Task: estimate the r2SCAN ΔSCF on HSE06 geometries result for an O atom (bonded to 1 Zn at 1.95 Å and 2 In at 2.02 to 2.08 Å; 1.0 Å into the amorphous In3GaZn2O8 from the interface) in a stack of a-Al<sub>2</sub>O<sub>3</sub>/a-In<sub>3</sub>GaZn<sub>2</sub>O<sub>8</sub> stack (remark: atoms' shifts narrowly missed their lab check; one small model of the interface).
Answer: O 1s chemical shift from the average binding energy in the bulk-like region of the amorphous In<sub>3</sub>GaZn<sub>2</sub>O<sub>8</sub> -0.35 eV

Q: What does HSE06 ΔSCF on r2SCAN geometries give for an O atom (neighbours Ga at 1.78 Å (which has 3 O), Zn at 1.96 Å (4 O), Zn at 2.02 Å (4 O); 3.41 Å from the defect) at an O vacancy (charge +2; the missing O was bonded to 1 In, 1 Ga and 2 Zn; nearest metals Zn at 2.4 Å, In at 2.5 Å, Zn at 2.7 Å, Zn at 2.9 Å and Ga at 3.0 Å) in a-InGaZnO (In:Ga:Zn = 1:1:2) (remark: not checked against measurements; a learned potential made the glass; includes a lasting rearrangement of the glass; without the cell's charged background, about 0.2 eV higher per unit of positive charge)?
A: The oxygen 1s core-level binding energy minus its mean value in the film without defects is 0.57 eV.